Calculated properties

crystal & symmetry & case & functional & remark & result \\
\hline
Be2HgTe4Zn & Pmm2 & carriers: both & HSE & - & minimum same-k energy spacing between the topmost valence band and the next near the valence band maximum in HSE06 0.13 eV; heavier of the HSE06 electron and hole DOS masses 0.31 m_0 \\
GeI6Sn2 & R-3 & carriers: holes & HSE & - & minimum same-k energy spacing between the topmost valence band and the next near the valence band maximum in HSE06 0.30 eV \\
Sb2SeSr4 & Cc & carriers: both & HSE & - & minimum same-k energy spacing between the topmost valence band and the next near the valence band maximum in HSE06 0.08 eV; heavier of the HSE06 electron and hole DOS masses 0.41 m_0 \\
CsInTe2 & I-4m2 & carriers: both & HSE & - & minimum same-k energy spacing between the topmost valence band and the next near the valence band maximum in HSE06 0.16 eV \\
MgCd2As2 & P-3m1 & carriers: holes & HSE & - & minimum same-k energy spacing between the topmost valence band and the next near the valence band maximum in HSE06 0.07 eV \\
InGe3Te & R-3m & carriers: both & HSE & - & minimum same-k energy spacing between the topmost valence band and the next near the valence band maximum in HSE06 0.17 eV; e–h direction contrast at the HSE06 level 100.0; heavier-carrier mean m* from HSE06 0.23 m_0 \\
NaLiCa4Sb2O2 & I4/mmm & carriers: both & HSE & - & minimum same-k energy spacing between the topmost valence band and the next near the valence band maximum in HSE06 0.26 eV; heavier-carrier mean m* from HSE06 0.20 m_0 \\
Be2HgTe3 & Imm2 & carriers: holes & HSE & - & minimum same-k energy spacing between the topmost valence band and the next near the valence band maximum in HSE06 0.19 eV \\
tetragonal TlF & P4/nmm & - & HSE & or more & minimum same-k energy spacing between the topmost valence band and the next near the valence band maximum in HSE06 3.00 eV \\
pyrochlore lutetium stannate & - & carriers: holes & HSE & - & minimum same-k energy spacing between the topmost valence band and the next near the valence band maximum in HSE06 0.02 eV \\
BaCd2As2 & I4/mmm & carriers: both & HSE & - & minimum same-k energy spacing between the topmost valence band and the next near the valence band maximum in HSE06 0.71 eV; e–h direction contrast at the HSE06 level 90.2; heavier-carrier mean m* from HSE06 0.30 m_0 \\